DFT results

Crystal	Symmetry	System	Theory	Remark	Result
orthorhombic SiTeCl₂	Cmcm	-	HSE06 hybrid DFT	-	formation enthalpy -0.86 eV atom⁻¹
monoclinic Cs₁₃NaMgGe₁₆ (111̄)	P2₁/c	-	r2SCAN meta-GGA	may be polar	surface energy γ 0.25 J/m2
orthorhombic Ni₂RhGe₃ (021)	Cmmm	non-spin-polarized	r2SCAN meta-GGA	-	WF 4.89 eV
anti-CdCl2-type cesium oxide	-	-	the study of doping limits (r²SCAN+rVV10, against HSE06's band edges)	-	p-type Fermi-level pinning energy above the valence-band maximum 0.15 eV; E_CBM − E_pin for n-type doping -0.46 eV
rhombohedral K₁₂BiNb₃O₁₆ (123̄2)	R3m	-	r2SCAN meta-GGA	may be polar	surface energy γ 0.45 J/m2
rhombohedral CuAu₃Be₄	R3	-	r2SCAN meta-GGA	-	formation enthalpy -0.11 eV atom⁻¹
trigonal Tl₂BaCa₆Sn₂As₂Se₇	P3̄m1	-	r²SCAN+rVV10	-	net magnetic moment μ 0.00 μ_B/atom
tetragonal LiCuGaAlS₄	I4̄	-	r2SCAN meta-GGA	-	net magnetic moment μ 0.00 μ_B/atom